DFT results

Compound	Symmetry	System	Method	Remark	Segregation energy at the site closest to the fault plane (negative = bound) [eV]	ΔE$_{seg}$ (most favorable site near the fault, negative = segregation favored) [eV]
Rh	Fm-3m	Sc on Rh's site at the top of the slip by 1/6[11-2] on (111)	PBEsol on r²SCAN geometries	not checked against measurements	-0.136	-0.111